PBE gives the TiC/HfO₂/SiO₂ heterostructure (t_HfO₂ = 2.8 nm, t_SiO₂ = 0.6 nm) whose cap, oxygen and contact planes respectively contain 2 Ta, 3 vacant site(s) and 4 vacant site(s) a work of separation W_sep of 10.3 J/m^2. PBEsol gives defect chalcopyrite cadmium thioaluminate a calculated density of 3.16 g/cm³. As measured, it has a density of 3.06 g/cm³ (thiogallate). r²SCAN gives the (101) surface of Hf2Al [I4/mcm] a work function φ of 3.77 eV. HSE06 defect levels and relaxation energies in a Poisson and trap-rate device model gives fourfold-coordinated vacancy adjacent to Si in a 3.5 nm HfO₂ film on 3.2 nm of SiO₂ a memory window ΔVth of 4.47 V, a log10 retention time (s) of 7.83 and a log10 erase time (s) of -0.303. r²SCAN predicts that ScMo₆S₈ [P1̄] has a calculated Eg of 0.00 eV. Experiment gives ScMo6S8 (Chevrel phase, R-3) a band gap of 0 eV (a metal, no gap). r²SCAN predicts that ThURh₂Pt₂ [P4/nmm] has a formation enthalpy of -0.98 eV atom⁻¹. r²SCAN predicts that PrCoAs₂ [P2₁/m] (remark: 4f moments left out) has a maximum magnetic moment on an individual atom of 1.08 μB, a saturation magnetization of 0.00 T, an abs((N_↑ − N_↓)/(N_↑ + N_↓)) at EF of 0.0 % and an energy of the lowest non-ferromagnetic order relative to the ferromagnetic state of -11 meV per magnetic atom. r2SCAN+rVV10 predicts that a Ba₂Nb₄O₇(001) slab [I4/mmm] has a work function φ of 1.13 eV.